Simulation summary

ordered In0.5Ga0.5P0.25As0.5Sb0.25 (Pmm2, no. 25) was studied in hybrid DFT (HSE06) (remark: doubtful: it includes the strain energy of another functional's geometry), where its enthalpy of mixing ΔH_mix from the Pmm2 end members In4PAs2Sb and Ga4PAs2Sb equals 23.81 meV per atom.
In3GaPAs2Sb (Pm) was studied in hybrid DFT (HSE06) (remark: doubtful: it includes the strain energy of another functional's geometry), where its enthalpy of mixing ΔH_mix from the Pmm2 end members In4PAs2Sb and Ga4PAs2Sb equals 10.48 meV per atom.